Simulation summary

CoNiO4 (P2/m), sheet, 3 layers by DFT-PBEsol => density of states within about 0.2 eV of the Fermi energy 0.494 states/eV per atom, spin polarization near the Fermi level -75.43 %, maximum local spin moment 0.737 μB
LaCu$_2$Si$_2$ (I4/mmm) by PET-MAD-S 1.6 (machine-learned potential) => atomic volume 16.9 Å³ per atom
BaCdSbF (P4/nmm) by HSE06@PBE => theoretical band gap 0.84 eV
ordered Zn$_{0.5}$Cd$_{0.5}$Te (P$\bar{4}$m2) by bond-order (force field) => atomic volume 30.6 Å³ per atom
AgIn(11$\bar{2}$0) surface (P$\bar{6}$m2), d$_{slab}$ = 8.1 Å by DFT-PBE => ⟨d$_{NN}$⟩ 2.878 Å, distance between the top and bottom atomic planes of the slab 6.643 Å, minimum interatomic distance 2.838 Å
Bi$_3$SbSeTe$_5$ (Cm) by HSE06@PBE => theoretical min. direct gap 0.337 eV
ordered In$_{0.5}$Ga$_{0.5}$As (Pm), neutral As interstitial (As$_{i}$), 32-atom simulation cell, with respect to the elemental phases by DFT-PBEsol => defect formation enthalpy ΔH$_f$ 2.29 eV
MoRu3 (P63/mmc), (0001) surface, 12.9 Å film by DFT-r2SCAN => work function φ 4.63 eV